Simulation summary

- VFe14Ga in Cmmm: r²SCAN saturation magnetization 2.07 T, spin polarization at the Fermi level -23 %
- Cu2MgMn3O8 in P4332: r²SCAN+U saturation magnetization 0.74 T [measured: CuMg0.5Mn1.5O4 (alloy, spinel, Fd-3m): saturation moment per atom 0.489 μB (4.2 K, treated at 900 C in O2, cooled very slowly)]